DFT results

formula  symmetry  functional  result
C4H8Br4O2Sn  Pbcn  r2SCAN+rVV10  C 2p orbital occupancy per atom 2.8; VBM-referenced center of mass of the occupied C 2p partial DOS -5.17 eV; O 2p orbital occupancy per atom 4.5; VBM-referenced center of mass of the occupied O 2p partial DOS -4.60 eV; Br 4p orbital occupancy per atom 5.4; VBM-referenced center of mass of the occupied Br 4p partial DOS -1.03 eV
Tl2TeBr2Cl4  I4/m  r2SCAN+rVV10  Tl 6s orbital occupancy per atom 2.0; VBM-referenced center of mass of the occupied Tl 6s partial DOS -3.50 eV; Tl 6p orbital occupancy per atom 0.7; Te 5s orbital occupancy per atom 2.0; VBM-referenced center of mass of the occupied Te 5s partial DOS -10.66 eV; Te 5p orbital occupancy per atom 2.7
Rb4AuCl3  Cmmm  r2SCAN+rVV10  Rb 4p orbital occupancy per atom 6.0; VBM-referenced center of mass of the occupied Rb 4p partial DOS -9.69 eV; Au 5d orbital occupancy per atom 10; VBM-referenced center of mass of the occupied Au 5d partial DOS -1.12 eV; Cl 3p orbital occupancy per atom 5.8; VBM-referenced center of mass of the occupied Cl 3p partial DOS -1.82 eV
C12H11NO3  P-1  r2SCAN+rVV10  C 2p orbital occupancy per atom 2.7; VBM-referenced center of mass of the occupied C 2p partial DOS -4.52 eV; H 1s orbital occupancy per atom 0.7; VBM-referenced center of mass of the occupied H 1s partial DOS -5.28 eV; O 2p orbital occupancy per atom 4.5; VBM-referenced center of mass of the occupied O 2p partial DOS -3.28 eV
NpRh3  Pm-3m  DFT (r2SCAN)  Np 6d orbital occupancy per atom 2.8; occupied Np 6d band center relative to the Fermi level -3.21 eV; Np 5f orbital occupancy per atom 3.9; occupied Np 5f band center relative to the Fermi level -1.10 eV; Rh 4d orbital occupancy per atom 8.1; occupied Rh 4d band center relative to the Fermi level -2.65 eV
YMnRuP2  I-4m2  DFT (r2SCAN)  P 3p orbital occupancy per atom 3.6; occupied P 3p band center relative to the Fermi level -5.50 eV
Sc8CAs3S3  R-3m  DFT (r2SCAN)  Sc 3d orbital occupancy per atom 1.9; occupied Sc 3d band center relative to the Fermi level -2.94 eV; C 2p orbital occupancy per atom 3.5; occupied C 2p band center relative to the Fermi level -2.70 eV; As 4s orbital occupancy per atom 1.5; occupied As 4s band center relative to the Fermi level -11.44 eV
CuGa2S4  P-42m  DFT (r2SCAN)  Cu 3d orbital occupancy per atom 9.5; occupied Cu 3d band center relative to the Fermi level -2.08 eV; Ga 4s orbital occupancy per atom 1.0; occupied Ga 4s band center relative to the Fermi level -7.77 eV; Ga 4p orbital occupancy per atom 1.7; S 3p orbital occupancy per atom 4.6
TiMo3Ga2C2  P3m1  DFT (r2SCAN)  Ga 4p orbital occupancy per atom 2.1; occupied Ga 4p band center relative to the Fermi level -3.45 eV; C 2p orbital occupancy per atom 3.1; occupied C 2p band center relative to the Fermi level -5.23 eV
Rb2TiTeSe2  Cmcm  r2SCAN+rVV10  Rb 4p orbital occupancy per atom 6.0; VBM-referenced center of mass of the occupied Rb 4p partial DOS -11.02 eV; Ti 3d orbital occupancy per atom 2.7; VBM-referenced center of mass of the occupied Ti 3d partial DOS -2.13 eV; Te 5s orbital occupancy per atom 1.8; VBM-referenced center of mass of the occupied Te 5s partial DOS -9.78 eV
MgSb2O2(PO4)2  P1  DFT (r2SCAN)  O 2p orbital occupancy per atom 5.1; VBM-referenced center of mass of the occupied O 2p partial DOS -3.43 eV
Ba4Pb2Zn4B14O31  P1  DFT (r2SCAN)  Zn 3d orbital occupancy per atom 9.9; VBM-referenced center of mass of the occupied Zn 3d partial DOS -4.13 eV; B 2p orbital occupancy per atom 1.1; VBM-referenced center of mass of the occupied B 2p partial DOS -5.23 eV; O 2p orbital occupancy per atom 5.0; VBM-referenced center of mass of the occupied O 2p partial DOS -3.17 eV
LiNbTe3O12  P2  DFT (r2SCAN)  Nb 4d orbital occupancy per atom 2.5; VBM-referenced center of mass of the occupied Nb 4d partial DOS -3.40 eV; Te 5s orbital occupancy per atom 0.7; VBM-referenced center of mass of the occupied Te 5s partial DOS -9.70 eV; Te 5p orbital occupancy per atom 1.3; VBM-referenced center of mass of the occupied Te 5p partial DOS -5.45 eV
K2NaSbCl6  P2_1/c  r2SCAN+rVV10  K 3p orbital occupancy per atom 6.0; VBM-referenced center of mass of the occupied K 3p partial DOS -12.10 eV; Sb 5s orbital occupancy per atom 2.0; VBM-referenced center of mass of the occupied Sb 5s partial DOS -6.85 eV; Sb 5p orbital occupancy per atom 1.9; Cl 3p orbital occupancy per atom 5.6
MnSb4Se7  Cm  r2SCAN+rVV10  Mn 3d orbital occupancy per atom 5.3; VBM-referenced center of mass of the occupied Mn 3d partial DOS -3.16 eV; Sb 5s orbital occupancy per atom 1.9; VBM-referenced center of mass of the occupied Sb 5s partial DOS -8.68 eV; Sb 5p orbital occupancy per atom 2.5; Se 4p orbital occupancy per atom 4.6
SrPd3Sb2  C2/m  DFT (r2SCAN)  Pd 4d orbital occupancy per atom 9.4; occupied Pd 4d band center relative to the Fermi level -3.04 eV; Sb 5s orbital occupancy per atom 1.6; occupied Sb 5s band center relative to the Fermi level -9.87 eV; Sb 5p orbital occupancy per atom 3.7; occupied Sb 5p band center relative to the Fermi level -3.38 eV
C18H15ISn  P-1  r2SCAN+rVV10  I 5p orbital occupancy per atom 5.3; VBM-referenced center of mass of the occupied I 5p partial DOS -0.73 eV
RbRu(SO4)2  C2/m  DFT (r2SCAN)  Rb 4p orbital occupancy per atom 6.0; VBM-referenced center of mass of the occupied Rb 4p partial DOS -9.96 eV; Ru 4d orbital occupancy per atom 6.2; VBM-referenced center of mass of the occupied Ru 4d partial DOS -2.30 eV; S 3p orbital occupancy per atom 1.2; VBM-referenced center of mass of the occupied S 3p partial DOS -8.23 eV
Y6Ge3TeS2  C2/m  r2SCAN+rVV10  Y 4d orbital occupancy per atom 2.0; Ge 4s orbital occupancy per atom 1.4; occupied Ge 4s band center relative to the Fermi level -7.83 eV; Ge 4p orbital occupancy per atom 3.2; occupied Ge 4p band center relative to the Fermi level -1.38 eV; Te 5s orbital occupancy per atom 1.6
Ti5InBi2  I4/mcm  DFT (r2SCAN)  Bi 6s orbital occupancy per atom 1.6; occupied Bi 6s band center relative to the Fermi level -12.00 eV; Bi 6p orbital occupancy per atom 3.7; occupied Bi 6p band center relative to the Fermi level -3.76 eV
LaRuSb2  P4/nmm  r2SCAN+rVV10  Sb 5s orbital occupancy per atom 1.6; occupied Sb 5s band center relative to the Fermi level -9.53 eV; Sb 5p orbital occupancy per atom 3.3; occupied Sb 5p band center relative to the Fermi level -3.05 eV
ScTiAu4Ga2  P4/mmm  DFT (r2SCAN)  Sc 3d orbital occupancy per atom 1.9; occupied Sc 3d band center relative to the Fermi level -2.83 eV; Ti 3d orbital occupancy per atom 2.9; occupied Ti 3d band center relative to the Fermi level -2.27 eV; Au 5d orbital occupancy per atom 9.6; occupied Au 5d band center relative to the Fermi level -5.37 eV
EuAu2GaAl  P4/nmm  DFT (r2SCAN)  Ga 4s orbital occupancy per atom 1.3; occupied Ga 4s band center relative to the Fermi level -6.59 eV; Ga 4p orbital occupancy per atom 2.3; occupied Ga 4p band center relative to the Fermi level -3.05 eV; Al 3p orbital occupancy per atom 2.2; occupied Al 3p band center relative to the Fermi level -3.24 eV
YScNiCu  Amm2  DFT (r2SCAN)  Y 4d orbital occupancy per atom 2.3; occupied Y 4d band center relative to the Fermi level -2.08 eV; Sc 3d orbital occupancy per atom 1.8; occupied Sc 3d band center relative to the Fermi level -1.71 eV; Ni 3d orbital occupancy per atom 8.9; occupied Ni 3d band center relative to the Fermi level -1.84 eV
WPt3  I4/mmm  DFT (r2SCAN)  W 5d orbital occupancy per atom 4.8; occupied W 5d band center relative to the Fermi level -3.60 eV; Pt 5d orbital occupancy per atom 8.9; occupied Pt 5d band center relative to the Fermi level -4.17 eV
AcMnIO6  P312  DFT (r2SCAN)  Mn 3d orbital occupancy per atom 5.2; VBM-referenced center of mass of the occupied Mn 3d partial DOS -1.90 eV; Ac 6d orbital occupancy per atom 0.9; VBM-referenced center of mass of the occupied Ac 6d partial DOS -4.97 eV; Ac 5f orbital occupancy per atom 0.4; VBM-referenced center of mass of the occupied Ac 5f partial DOS -4.36 eV
zavaritskite (bismuth oxyfluoride)  -  DFT (r2SCAN)  F 2p orbital occupancy per atom 5.7; VBM-referenced center of mass of the occupied F 2p partial DOS -2.50 eV
La2Pd4CuP3  P-4m2  DFT (r2SCAN)  Cu 3d orbital occupancy per atom 9.8; occupied Cu 3d band center relative to the Fermi level -2.77 eV; P 3p orbital occupancy per atom 3.7; occupied P 3p band center relative to the Fermi level -3.92 eV
Mg3Au2Zn7  R-3m  DFT (r2SCAN)  Au 5d orbital occupancy per atom 9.8; occupied Au 5d band center relative to the Fermi level -5.23 eV; Zn 3d orbital occupancy per atom 10; occupied Zn 3d band center relative to the Fermi level -7.97 eV
Na4UHf3S8  R-3m  DFT (r2SCAN)  U 6d orbital occupancy per atom 2.5; U 5f orbital occupancy per atom 3.0; occupied U 5f band center relative to the Fermi level -1.03 eV; Hf 5d orbital occupancy per atom 2.8; S 3p orbital occupancy per atom 4.8; occupied S 3p band center relative to the Fermi level -4.70 eV
Ce2Ac3UN6  C2/m  DFT (r2SCAN)  Ce 5d orbital occupancy per atom 1.6; occupied Ce 5d band center relative to the Fermi level -2.87 eV; Ce 4f orbital occupancy per atom 1.0; occupied Ce 4f band center relative to the Fermi level -0.94 eV; Ac 6d orbital occupancy per atom 1.5; occupied Ac 6d band center relative to the Fermi level -2.31 eV
Mg3RuAg2In3  P-62m  DFT (r2SCAN)  In 5p orbital occupancy per atom 2.7; occupied In 5p band center relative to the Fermi level -3.04 eV